Simulation summary

compound & space group & method & ΔE_f [eV per atom] \\
\hline
NbVCl6 & #225 & MS0 & -1.3 \\
Sb3Te2S2 & #12 & PBEsol & -0.1 \\